Calculated properties

Mo/o-Hf₀.₅Zr₀.₅O₂/Mo stack in short circuit ((001)-oriented Pca2_1 film, (110)-oriented metal), 8 cation planes thick, ordered alloy, bcc Mo strained to fit the film, abrupt single-domain model, polarization counted from cubic fluorite, with Ta in place of all the outermost cations and 1/2 O added for each outermost cation at its top interface, polarized toward the top interface, at the interface that the polarization points away from
functional: r2SCAN+rVV10
remark: not checked against measurements
surface density of contacts between the film's O and the electrode's Mo: 18.9 per nm²
smallest interatomic separation between film-side O and electrode-side Mo: 2.07 angstrom
average O–Mo contact length (O in the film, Mo in the electrode): 2.19 angstrom
surface density of contacts between the film's Hf and the electrode's Mo: 12.6 per nm²
smallest interatomic separation between film-side Hf and electrode-side Mo: 2.94 angstrom
average Hf–Mo contact length (Hf in the film, Mo in the electrode): 3.41 angstrom